compound	space group	system	theory	remark	result
Pr2Zn2I	P-6m2	-	r2SCAN+rVV10, for its lowest face	-	surface energy 0.53 J/m²; work function 3.52 eV
Zr3N2	R-3c	(11-20) facet	PBEsol	-	work function 3.2 eV
Li2Pb5Cl12	C2/m	-	r2SCAN+rVV10	-	magnetic moment 0.0 μB/atom
Sr2Bi2S5	P-3m1	-	r²SCAN	-	bulk modulus 28 GPa
Ca16Mg7TiBi16	P1	-	r2SCAN+rVV10	the magnetic order is undecided	largest atomic moment 1.47 μB; magnetisation 0.02 T; lead of parallel spins over the best other order 0.0 meV per magnetic atom
Ti6SiC4	P6_3/mmc	-	r²SCAN	-	volume 12 Å³/atom
Ga2AlSb3	I-4m2	-	r²SCAN	-	bulk modulus 54 GPa
Cu2Ga2TeS3	C2	-	HSE06	-	volume 21 Å³/atom
Bi7FeGa16S32	I4	-	r2SCANh	-	computed band gap 1.8 eV
Sm5In2Te2	Cmce	H in an interstitial position	r2SCAN+rVV10	4f moments left out	binding energy of one added H atom 0.48 eV; volume that one added H atom takes up 5.4 Å³; change of the cell's net moment with one H atom added -0.93 μB
Cu9SbAs2S12	I-42m	-	HSE06	-	computed band gap 0.6 eV
Ba17GaCr12S36	P1	(1-10) facet	r²SCAN	-	surface energy 0.7 J/m2
YIn(PO4)2	I-4m2	-	r2SCAN+rVV10	-	magnetic moment 0.0 μB/atom
aluminum phosphate	I-4	-	r2SCAN+rVV10	-	magnetic moment 0.0 μB/atom
CaRuO3	Pnma	interstitial He	r²SCAN	in a cell of 20 atoms	binding energy of one added He atom -1.71 eV; volume that one added He atom takes up 3.9 Å³
GdCo4B	P6/mmm	-	r²SCAN	-	density 8.99 g/cm³; energy above competing phases 44 meV/atom; cohesive energy 5.05 eV/atom; states at Fermi level 0.57 per eV per atom
LiMg2Ag2	Cmcm	(131) facet	r²SCAN	-	surface energy 0.9 J/m2
Ta3Cr8Al	P3m1	-	r²SCAN	-	density 10.18 g/cm³; energy above competing phases 148 meV/atom; cohesive energy 4.54 eV/atom; states at Fermi level 0.51 per eV per atom
Ta2S	Pbcm	-	r²SCAN	-	elongation of the equilibrium shape 1.6; flatness of the equilibrium shape 1.472; share of the equilibrium shape on its main form of face 46 %; mean surface energy of the equilibrium shape 1.03 J/m²; formation energy of a 5 nm particle -0.537 eV per atom; sphericity of the equilibrium shape 0.79
Mg3In2S6	R3	-	the study of doping limits (r2SCAN+rVV10, against HSE06's band edges)	-	n-type doping limit below the conduction-band bottom 0.26 eV
Sc6F	P-31m	treated as non-magnetic	r²SCAN	-	density 3.18 g/cm³; cohesive energy 4.28 eV/atom; states at Fermi level 1.537 per eV per atom
Ca3ZrTi2(BO3)6	P-3	neutral O vacancy, O-rich	r²SCAN	-	formation energy 6.2 eV
Li5InSe4	P2_1/m	-	r2SCAN+rVV10	-	magnetic moment 0.0 μB/atom
In2TeS2	I41md	-	an optimally tuned hybrid (PBE-based)	-	tuned share of exact exchange at short range 35.0 %; spread of the Wannier function that it's tuned on 3.01 Å²